According to r²SCAN+rVV10, Ga$_{5}$N$_{3}$S$_{3}$ (Pmm2) has a modulus of rigidity of 68 GPa and a Young's modulus E of 170 GPa. According to derived from first-order quasi-harmonic phonons in HSE06 (with r²SCAN's k-mesh correction), La$_{3}$O$_{6}$Y (R-3) has a thermal expansion mismatch (HSE06 mean α$_{L}$ at 300 K vs. 17 × 10⁻⁶/K) of 9.37 10⁻⁶/K. According to HSE06, HgNa$_{2}$S$_{4}$Sn (I-4) has a HSE06 maximum zone-center phonon frequency without the non-analytical term correction of 349 cm-1, a HSE06 Raman efficiency of the most intense line above 50 cm⁻¹ of 315.2 10⁻⁹ per cm and steradian, a total Raman scattering efficiency above 50 cm⁻¹ (HSE06, LO modes excluded) of 1169.1 10⁻⁹ per cm and steradian, a strongest-peak-to-total Raman area ratio A$_{peak}$/A$_{total}$ (HSE06) of 27 % and a HSE06 Raman shift of the most intense line of 349 cm-1. At the r²SCAN+rVV10 level, Cu$_{2}$S$_{2}$SiTe$_{2}$Zn (C2) shows a computed bandgap energy of 1.0 eV.